{"compound": "free-standing (001) slab of polar orthorhombic (Pca21) HfO2 with 6 cation layers", "system": "polar axis c, each side gains 1 HF for every 26 Å² cell, face names follow the film's polarization when cut", "method": "r2SCAN on r2SCAN+rVV10 geometries", "remark": "not checked against measurements; the film left that phase as it relaxed, and what it became depends on the search; sensitive to the arrangement of H", "vacuum level on the side the polarization points toward minus that on the opposite side [eV]": 1.09}
{"compound": "SiMe2(NMe2)2 adsorbed on bare RuAl(110)", "system": "non-dissociative adsorption, θ = 1.00 nm⁻²", "method": "vdW-DF2", "remark": "the same calculation in r2SCAN+rVV10 missed its lab check", "adsorption energy E_ads (negative = exothermic) [eV]": -0.70}
{"compound": "Co(0001) with adsorbed CH3C(CH)(CH3)NH2", "method": "rev-vdW-DF2", "remark": "this method missed its lab check", "E_form (ref. CH4(g), NH3(g), H2(g)) [eV]": 2.39}
{"compound": "amorphous indium gallium zinc oxide with an atomic ratio of In:Ga:Zn = 4:2:3", "system": "In atom (bonded to 6 O; 3.83 Å from the defect) at interstitial H (charge -1; as a hydroxyl; nearest metals Zn at 2.7 Å, Ga at 2.7 Å, Zn at 2.7 Å, In at 2.8 Å and In at 3.0 Å)", "method": "r²SCAN", "remark": "such values missed their lab check, which had only other elements; a learned potential made the glass; metals trap two of the electrons, and in HSE06 such forms are almost never as stable as charge +1; includes a lasting rearrangement of the glass", "¹¹⁵In quadrupole coupling C_Q (eQV_zz/h) [MHz]": 96, "asymmetry parameter of the nuclear quadrupole interaction": 0.46}
{"compound": "Si dangling bond (backed by three Si) with added H near the interface of SiO2 on Si(001) (model 3)", "system": "at a depth of 0.9 Å in the Si from interface 2", "method": "HSE", "remark": "one site in one model; shallow levels aren't counted; a lower structure may be missing", "q for all EF within the Si band gap [e]": 0.00}
{"compound": "diamond cubic silicon", "system": "point defect Cl(Si), total spin moment of 0 μB in the +1 charge state and 1 μB in the 0 charge state", "method": "r²SCAN", "remark": "the spin is unsure; may be a broken-symmetry spin state; other motions may carry the capture; such barriers missed their lab check, and real ones can be far lower", "activation barrier for capture of an electron at charge +1, Marcus model [eV]": 0.11}
{"compound": "a-SiO2 surface at a coverage of 4.1 F atoms per nm²", "system": "band of the antisymmetric Si-F stretch of F bonded to Si (one mode per cell), cell area 1.5 nm²", "method": "GGA-PBEsol", "remark": "not checked against measurements; one small patch, and a learned potential made the glass; rough, from few k-points", "total in-plane IR intensity per cell (both components added) [km/mol]": 160}
{"compound": "dissociation of adsorbed MoOI3 into MoI3* and O* on Si-terminated Mo3Si(110)", "method": "harmonic transition-state theory on optB88-vdW//rev-vdW-DF2", "remark": "the same calculation in rev-vdW-DF2 missed its lab check on barriers", "log10 of the forward rate constant in s⁻¹ at 200 °C": 5.7, "log10 of the forward rate constant in s⁻¹ at 300 °C": 7.0, "log10 of the forward rate constant in s⁻¹ at 400 °C": 7.9, "common logarithm of the rate constant of the back reaction in s⁻¹ per site, at 300 °C and unit coverages": 5.6}